Calculated properties

The V_O–V_La center in hexagonal lanthana (P-3m1) (charge -2, spin 1/2, on the O site with 4 La at a mean 2.39 Å, about Cs symmetry, nucleus: La with 6 O at 2.31 to 2.83 Å, with the most spin) was studied in PBEsol on HSE06 geometries (remark: the isotropic part lacks core polarization), where its isotropic part of the ¹³⁹La hyperfine tensor equals 403 MHz and its anisotropic ¹³⁹La hyperfine coupling constant b (A∥ = a + 2b) equals 8.33 MHz.
The point defect La_Zr in m-zirconium dioxide (charge +2, spin 3/2, about C1 symmetry, nucleus: La with 7 O at 2.35 to 2.42 Å, part of the defect, 4.33 Å from the atom with the most spin) was studied in PBEsol on HSE06 geometries (remark: a lower, rearranged state exists; the isotropic part lacks core polarization), where its isotropic part of the ¹³⁹La hyperfine tensor equals 53.2 MHz and its anisotropic ¹³⁹La hyperfine coupling constant b (A∥ = a + 2b) equals -10.3 MHz.